With optB88-vdW, we obtain for a neutral Ir vacancy in WMoIr3Co3 (P-6m2) (24-atom cell) an average DOS within approximately ±0.4 eV of the Fermi level of 0.844 states/eV per atom, a spin polarization near the Fermi level of 0.16 % and a maximum local spin moment of 0.625 μ_B.

With DFT-HSE06, we obtain for a magnesium atom occupying an indium lattice site in Co1 In2 Zr6 (P-62m) (16.7% Mg doping) an average DOS within approximately ±0.4 eV of the Fermi level of 0.796 states/eV per atom.

Calculations on a lead atom occupying an arsenic lattice site (site 2 of 3) in As4 Ca2 Cu1 Pt3 (C222) (substitution level 1/12) with DFT-r2SCAN yield an average DOS within approximately ±0.4 eV of the Fermi level of 0.359 states/eV per atom.

Calculations on neutral zinc on the iridium site (next to 12 Ir) in Ir7 Zn1 (Fm-3m) (32-atom simulation cell) with DFT-HSE06 yield an average DOS within approximately ±0.4 eV of the Fermi level of 0.509 states/eV per atom.

With DFT-PBEsol, we obtain for Co1 Fe1 Pt1 (Cmcm) an average DOS within approximately ±0.4 eV of the Fermi level of 0.670 states/eV per atom, a spin polarization near the Fermi level of -38.44 % and a maximum local spin moment of 2.781 μ_B.

With DFT-PBEsol, we obtain for Co3 Ni1 Ru2 (Pm) an average DOS within approximately ±0.4 eV of the Fermi level of 1.274 states/eV per atom, a spin polarization near the Fermi level of -10.52 % and a maximum local spin moment of 1.674 μ_B.

Calculations on a nickel atom occupying a copper lattice site in Cu4 Pt1 Ta1 (F-43m) (6.25% Ni doping) with DFT-PBEsol (remark: doubtful: the average over energy may be far from the value at the Fermi level itself, and can even change the other way) yield an average DOS within approximately ±0.4 eV of the Fermi level of 0.469 states/eV per atom.

With DFT-r2SCAN, we obtain for Nb2Ru3Al (P4/mmm) an average DOS within approximately ±0.4 eV of the Fermi level of 0.762 states/eV per atom.

Calculations on neutral tungsten on the niobium site in Nb1 Ta2 W5 (Pmm2) (32-atom simulation cell) with DFT-r2SCAN yield an average DOS within approximately ±0.4 eV of the Fermi level of 0.720 states/eV per atom.

Calculations on a neutral nitrogen interstitial defect in Mo1 Nb1 Pt14 (P4/mmm) (32-atom simulation cell) with DFT-HSE06 yield an average DOS within approximately ±0.4 eV of the Fermi level of 0.556 states/eV per atom.

With r2SCAN+SOC, we obtain for Hf2 Pt9 Zn1 (P4/mmm) an average DOS within approximately ±0.4 eV of the Fermi level of 0.496 states/eV per atom.

With OFR2, we obtain for a neutral zirconium-site vacancy in Fe2 Ti1 Zr1 (P4/mmm) (32-atom simulation cell) (remark: doubtful: the average over energy may be far from the value at the Fermi level itself, and can even change the other way) an average DOS within approximately ±0.4 eV of the Fermi level of 0.613 states/eV per atom.

With DFT-PBEsol, we obtain for neutral interstitial gallium in Ga1 Sr4 Zn3 (Pmm2) (32-atom simulation cell) an average DOS within approximately ±0.4 eV of the Fermi level of 0.800 states/eV per atom.

With DFT-PBEsol, we obtain for KRuTeO6 (P312) (remark: not the ground state; doubtful: the moment doesn't fit the electron count, so bands are partly filled on this k-mesh) an average DOS within approximately ±0.4 eV of the Fermi level of 0.334 states/eV per atom, a spin polarization near the Fermi level of 48.27 % and a maximum local spin moment of 1.444 μ_B.

Calculations on a neutral Al interstitial in In3Al4P4Sb3 (R3m) (42-atom cell) with OFR2 yield an average DOS within approximately ±0.4 eV of the Fermi level of 0.180 states/eV per atom.

With DFT (LDA), we obtain for a bismuth atom occupying a tin lattice site in As2 Sb1 Sn1 (R3m) (14.3% Bi doping) an average DOS within approximately ±0.4 eV of the Fermi level of 0.398 states/eV per atom.

With TASK, we obtain for a neutral nitrogen-site vacancy (site 2 of 2) in C1 N4 Ti5 (I4/mmm) (50-atom simulation cell) an average DOS within approximately ±0.4 eV of the Fermi level of 0.363 states/eV per atom.

Calculations on neutral iron on the gallium site (site 2 of 2) in Al1 Fe2 Ga1 (Pm-3m) (32-atom simulation cell) with rMS-RPBEl yield an average DOS within approximately ±0.4 eV of the Fermi level of 0.802 states/eV per atom, a spin polarization near the Fermi level of -44.48 %, a total magnetic moment per cell of 33.07 μ_B and a maximum local spin moment of 2.749 μ_B.

With r2SCAN+rVV10, we obtain for a neutral Ar interstitial in Ag14InSn (P4/mmm) (32-atom cell) an average DOS within approximately ±0.4 eV of the Fermi level of 0.263 states/eV per atom.

With DFT-HSE06, we obtain for In1 Mg7 (Fm-3m) (remark: doubtful) an average DOS within approximately ±0.4 eV of the Fermi level of 0.355 states/eV per atom.

Calculations on Ni2 Si6 Ti1 (P-3m1) with r2SCAN+SOC yield an average DOS within approximately ±0.4 eV of the Fermi level of 0.341 states/eV per atom.

Calculations on a manganese atom occupying a platinum lattice site in Cr3Si-type Nb3Pt (substitution level 1/8) with DFT-PBEsol yield an average DOS within approximately ±0.4 eV of the Fermi level of 1.001 states/eV per atom.

With vdW-DF-cx, we obtain for Au3 Cu7 Ga4 (P-1) an average DOS within approximately ±0.4 eV of the Fermi level of 0.290 states/eV per atom.

With DFT-HSE06, we obtain for a selenium atom occupying a phosphorus lattice site (next to 6 Rh and 3 Ti) in P1 Rh1 Ti1 (P31m) (substitution level 1/9) an average DOS within approximately ±0.4 eV of the Fermi level of 0.349 states/eV per atom.

Calculations on neutral interstitial sulfur in Ba1 Cu3 S3 (Pm-3n) (28-atom simulation cell) with DFT-HSE06 yield an average DOS within approximately ±0.4 eV of the Fermi level of 0.243 states/eV per atom.

Calculations on a neutral Sn vacancy (site 2 of 3) in Sn3Ge7Si2 (Cm) (36-atom cell) with DFT-r2SCAN yield an average DOS within approximately ±0.4 eV of the Fermi level of 0.180 states/eV per atom.

Calculations on a neutral zirconium-site vacancy (6-fold site) in Ge4 Ta1 Zr5 (P4/m) (30-atom simulation cell) with DFT-HSE06 yield an average DOS within approximately ±0.4 eV of the Fermi level of 0.494 states/eV per atom.

With optB88-vdW, we obtain for Al1 Ga1 Ir2 Mg1 Ni1 Zr3 (Pm) an average DOS within approximately ±0.4 eV of the Fermi level of 0.594 states/eV per atom.

With DFT-r2SCAN, we obtain for Au2 Ga1 Sr1 Zn1 (I-4m2) an average DOS within approximately ±0.4 eV of the Fermi level of 0.437 states/eV per atom.

Calculations on C5 Nb1 Si2 Ti2 (P3m1) with HISS yield an average DOS within approximately ±0.4 eV of the Fermi level of 0.249 states/eV per atom.

With DFT-PBEsol, we obtain for a neutral platinum-site vacancy in Mo1 Ni4 Pt1 (F-43m) (24-atom simulation cell) an average DOS within approximately ±0.4 eV of the Fermi level of 1.030 states/eV per atom.

Calculations on B2 Ba1 Ir1 Rh1 (I-4m2) with DFT-HSE06 yield an average DOS within approximately ±0.4 eV of the Fermi level of 0.174 states/eV per atom.